[r2SCAN] Ti₂RhGe₂ (space group C2/m, #12): volume per atom = 15.8 Å³ per atom
[r2SCAN] SrMg₃TiN₄ (space group Cm, #8): 11 component of the elastic stiffness tensor in Voigt notation = 193 GPa, 12 component of the elastic stiffness tensor in Voigt notation = 79.4 GPa, 13 component of the elastic stiffness tensor in Voigt notation = 78.6 GPa, 22 component of the elastic stiffness tensor in Voigt notation = 221 GPa, 23 component of the elastic stiffness tensor in Voigt notation = 61.2 GPa, 33 component of the elastic stiffness tensor in Voigt notation = 179 GPa
[r2SCAN + spin-orbit coupling] SrAl₂S₄ (space group Fddd, #70): E_g (r2SCAN+SOC) = 4.16 eV
[r2SCAN] TiMnAl₂ (space group P4/mmm, #123): magnetic moment on the manganese atom = 3.15 Bohr magnetons, magnetic moment on the aluminum atom = -0.06 Bohr magnetons